At the r²SCAN+SOC level, a (110)-oriented lutetium polonide surface (space group No. 225) (13.0-Å-thick slab) shows a calculated band gap of 0.00 eV. At the r²SCAN+SOC level, NbVMo2B4 (space group No. 38) shows a density of states within about 0.4 eV of the Fermi level of 0.402 states/eV per atom. At the PBEsol+DMFT level, zinc replacing molybdenum (Zn_Mo) in rhombohedral molybdenum diboride (1/8 substitution) shows a largest lasting moment of a d shell in the paramagnet of 0.099 μB and a largest instantaneous moment of a d shell of 1.721 μB. At the HISS level, the (100) surface of Nb3MoCN2 (space group Immm) (4.4 Å film) (remark: doubtful) shows a density of states within about 0.2 eV of the Fermi level of 0.246 states/eV per atom.